First-principles data

Q: What does transition-state theory on rev-vdW-DF2//r2SCAN+rVV10 give for the reaction O-H* + MoO2Cl2 → O-MoO2Cl* + HCl at a full inhibitor layer of octylphosphonic acid (bound by OctPO3H2 → OctPO3H2*; 4.5 per nm²), less one molecule per cell, on amorphous Al₂O₃ film surface with an areal OH density of 7.2/nm² (1.11 nm² surface unit cell, gas-phase pressure of 10 Pa) (remark: not checked against measurements; from a constrained structure, not a true saddle; one patch of a glass that a learned potential made; the reference layer relaxed to a lower form; the slab has a lower form; the top may be a constrained point on the way into the layer; with estimated vibrations)?
A: The log10 of the net rate per site in s⁻¹ at 250 °C, ignoring competing reactions is -5.7, the log10 of the net rate per site in s⁻¹ at 400 °C, ignoring competing reactions is -4.6 and the log10 of the net rate per site in s⁻¹ at 550 °C, ignoring competing reactions is -3.8.